According to GGA-PBEsol, Cs2AgCl7 in I4/mmm, No. 139 has a V/N of 29.7 Å3/atom. According to r²SCAN, CoNi3Si4 in Pmc21, No. 26 has a V/N of 11.8 Å3/atom.